Simulation summary

Formula & Space group & System & Functional & Remark & Defect formation enthalpy ΔH$_f$ [eV] \\
\hline
Mg$_4$GaSn$_3$ & P4/mmm, No. 123 & neutral gallium-on-magnesium antisite defect (Ga$_{\mathrm{Mg}}$) (13-fold site), 32-atom simulation cell, with respect to the elemental phases & HSE06 hybrid DFT & doubtful: it includes the strain energy of another functional's geometry & 0.4 \\
TlHSnF$_6$ & P1, No. 1 & neutral fluorine vacancy (V$_{\mathrm{F}}$) (site 6 of 6), 36-atom simulation cell, with respect to the elemental phases & r2SCAN meta-GGA & doubtful: it includes the strain energy of another functional's geometry & 4.3 \\
LaPd$_2$Al$_3$ & P6/mmm, No. 191 & neutral palladium-on-aluminum antisite defect (Pd$_{\mathrm{Al}}$), 36-atom simulation cell, with respect to the elemental phases & BEEF-vdW & doubtful: it includes the strain energy of another functional's geometry & 0.0 \\
TiTaW14 & Cmmm & neutral W vacancy (site 3 of 6), 32-atom cell, from the pure elements & DFT (PBEsol) & - & 3.8 \\
ordered In$_{0.5}$Ga$_{0.5}$S$_{0.5}$Te$_{0.5}$ & - & neutral tellurium-on-sulfur antisite defect (Te$_{\mathrm{S}}$) in a sheet, 36-atom simulation cell, with respect to the elemental phases & r2SCAN+D4 & doubtful: it includes the strain energy of another functional's geometry & 0.5 \\
PdSe6Br2 & P-1 & neutral Se vacancy (site 3 of 3), 27-atom cell, from the pure elements & HSE06+D3(BJ) & doubtful: it includes the strain energy of another functional's geometry & 1.0 \\
La$_2$Rh$_4$InSn$_3$ & P$\bar{4}$m2, No. 115 & neutral indium-on-tin antisite defect (In$_{\mathrm{Sn}}$) (5-fold site), 30-atom simulation cell, with respect to the elemental phases & rev-vdW-DF2 & doubtful: it includes the strain energy of another functional's geometry & 0.3 \\
Mg2Cd2S3Te & Cmmm & neutral Cd-on-Mg antisite, 32-atom cell, from the pure elements & PET-MAD-S 1.6 (machine-learned potential) & - & 1.6 \\
La8AsTe4S3 & R-3m & neutral Te-on-S antisite, 32-atom cell, from the pure elements & HSE06 hybrid DFT & doubtful: it includes the strain energy of another functional's geometry & 1.2 \\
Pb$_3$Cd$_3$S$_5$Se & P1, No. 1 & neutral sulfur vacancy (V$_{\mathrm{S}}$) (site 1 of 5), 24-atom simulation cell, with respect to the elemental phases & HSE06 hybrid DFT & - & 2.4 \\
PdPtSb$_2$ & P$\bar{3}$m1, No. 164 & neutral hydrogen in an interstitial position (H$_{\mathrm{i}}$), 36-atom simulation cell, with respect to the elemental phases & WC & doubtful: it includes the strain energy of another functional's geometry & 0.8 \\
CaMg$_4$Rh & Pmma, No. 51 & neutral magnesium-on-rhodium antisite defect (Mg$_{\mathrm{Rh}}$), 24-atom simulation cell, with respect to the elemental phases & OFR2 & doubtful: it includes the strain energy of another functional's geometry & 1.9 \\
Nb$_6$FeAs$_2$ & P31m, No. 157 & neutral niobium vacancy (V$_{\mathrm{Nb}}$) (12-fold site), 27-atom simulation cell, with respect to the elemental phases & r2SCAN meta-GGA & - & 2.2 \\
Sr2ZnGa4Al3 & P-4m2 & neutral Al vacancy (5-fold site), 30-atom cell, from the pure elements & r2SCAN+rVV10 & - & 1.0 \\
In4Ga3AlSb8 & Cm & neutral In-on-Ga antisite (site 2 of 3), 32-atom cell, from the pure elements & HSE06 hybrid DFT & doubtful: it includes the strain energy of another functional's geometry & 0.0 \\
NbPtGe & P-6m2 & neutral Nb vacancy, 36-atom cell, from the pure elements & HSE06 hybrid DFT & doubtful: it includes the strain energy of another functional's geometry & 0.5 \\